{"formula": "Tl3Nd2AcTe6", "sg": "C2/m", "xc": "hybrid DFT (HSE06)", "remark": "4f levels left out", "computed smallest direct gap [eV]": 2.05, "computed band gap including spin-orbit coupling [eV]": 1.08, "computed lowest direct energy gap with spin–orbit effects [eV]": 1.86}
{"formula": "K₃Nb₂S₁₁", "sg": "C2/c", "xc": "r2SCAN+rVV10", "average QTAIM atomic volume of K [Å3]": 21.5, "average QTAIM atomic volume of Nb [Å3]": 12.1, "average QTAIM atomic volume of S [Å3]": 29.0}
{"formula": "In2Sn5", "sg": "R-3m", "xc": "DFT (r2SCAN)", "colour parameter L*": 95, "a*": -1, "yellowness (b*)": -2, "CIELAB chroma C*": 2}
{"formula": "Na₅InCl₆", "sg": "C2/m", "xc": "r2SCAN+rVV10", "average QTAIM atomic volume of Na [Å3]": 9.3, "average QTAIM atomic volume of In [Å3]": 27.8, "average QTAIM atomic volume of Cl [Å3]": 34.5}